PET-MAD-S 1.6 (machine-learned potential) run on BaAg2AlTe4 (I-42m, no. 121) finished: min. optical phonon freq. at Γ (imag. as negative) = 34.48 cm⁻¹
PET-OMat-S+D3(BJ) (machine-learned potential) run on C6H8N2O2 (P21/c, no. 14) (remark: doubtful: it relaxed to a cell whose proportions differ from the given one's by over 8%) finished: min. optical phonon freq. at Γ (imag. as negative) = 55.40 cm⁻¹
PBEsol run on H-type lanthanum pyrosilicate finished: min. optical phonon freq. at Γ (imag. as negative) = 47.92 cm⁻¹, one-third of the trace of the high-frequency dielectric tensor = 3.760, mean long-wavelength refractive index = 1.939; vs experiment: La2Si2O7 (phase not stated): refractive index 1.752 (at 589 nm, least principal value)
PBEsol run on AgLiWO4 (I-4, no. 82) finished: min. optical phonon freq. at Γ (imag. as negative) = 59.65 cm⁻¹, one-third of the trace of the high-frequency dielectric tensor = 3.468, mean long-wavelength refractive index = 1.862, linear birefringence (e-ray index minus o-ray index) = 0.121
PET-OMat-S (machine-learned potential) run on CoPS (cobalt phosphosulphide) (Pca21, no. 29) finished: min. optical phonon freq. at Γ (imag. as negative) = 175.1 cm⁻¹
rVV10 run on C4H3N3 (Pc, no. 7), P = 1.5 GPa finished: min. optical phonon freq. at Γ (imag. as negative) = 74.05 cm⁻¹
PET-OMat-S (machine-learned potential) run on CaScTl6 (P4/mmm) finished: min. optical phonon freq. at Γ (imag. as negative) = 35.72 cm⁻¹
EAM (force field) run on WPd7 (Fm-3m, no. 225) finished: min. optical phonon freq. at Γ (imag. as negative) = 61.20 cm⁻¹
PBEsol run on Pd2CuSn (P4/mmm, no. 123), P = 4 GPa finished: min. optical phonon freq. at Γ (imag. as negative) = 108.4 cm⁻¹
PET-OMat-S (machine-learned potential) run on Sr3SnGe5P6 (Cm, no. 8) finished: min. optical phonon freq. at Γ (imag. as negative) = 65.47 cm⁻¹
PET-OMAD-S (machine-learned potential) run on Sc4AsSe4 (C2/m, no. 12) finished: min. optical phonon freq. at Γ (imag. as negative) = 83.06 cm⁻¹
PBEsol run on Sn3P4 (P-43m) finished: min. optical phonon freq. at Γ (imag. as negative) = 69.78 cm⁻¹